DFT results

At the HSEsol level, Li incorporated on the Cu sublattice (Li_{Cu}) (next to 10 Cu and 2 Rh) in RhCu8 (I4/mmm, tetragonal) (1-in-24 replacement) shows a density of states within about 0.4 eV of the Fermi level of 0.275 states/eV per atom. At the HSE06 level, a (0001) film of Rh (about 13 Å thick, with Ni for the outermost Rh) shows a density of states within about 0.2 eV of the Fermi level of 0.506 states/eV per atom, a spin polarisation near the Fermi level of -37.29 % and a largest spin moment on one atom of 1.422 μB. At the PBEsol level, a neutral Ge vacancy (V_{Ge}) (site 13 of 13) in SnGe13 (R3m, rhombohedral) (simulation box of 42 atoms) (remark: doubtful: it relaxed to a cell whose proportions differ from the given one's by over 8%) shows a net spin moment of the cell of 0.299 μB and a largest spin moment on one atom of 0.024 μB. At the HSE06 level, Ge incorporated on the C sublattice (Ge_{C}) (site 3 of 7) in Ti3Si4C7 (R3m, rhombohedral) (3.57% Ge doping) shows a theoretical widest gap near the Fermi level of 0.322 eV and a theoretical gap between filled and empty levels of 0.322 eV.